Computed values

Within HSE06 hybrid DFT, Ba4SbICl4 (Cm) (remark: doubtful: the cell and its end members may not have kept one structure) is found to have an energy relative to the composition-weighted average of Ba4SbI5 and Ba4SbCl5 in their C2/m forms of -6.387 meV per atom.